Calculated properties

## amorphous InGaZnO4 of low density (5.24 g/cm³), O atom (neighbours Ga at 1.89 Å (which has 4 O), Ga at 2.00 Å (3 O), In at 2.16 Å (5 O); 2.86 Å from the defect) at an O vacancy (charge 0; the missing O was bonded to 1 Ga and 2 Zn; nearest metals Ga at 1.4 Å, Zn at 1.6 Å, Zn at 2.4 Å, Zn at 3.2 Å and In at 3.5 Å)
r2SCAN ΔSCF results
remark: not checked against measurements; a learned potential made the glass
O 1s core-level binding energy shift relative to the O average in the defect-free film: 0.03 eV